Experiment gives AlMn (τ (L1_0), P4/mmm) a density of 5.2 g/cm³. When tau-AlMn (P4/mmm) is calculated with r2SCAN, the density is 4.90 g/cm³, the energy above competing phases is -66 meV/atom, the cohesive energy is 3.73 eV/atom and the states at Fermi level is 0.36 per eV per atom.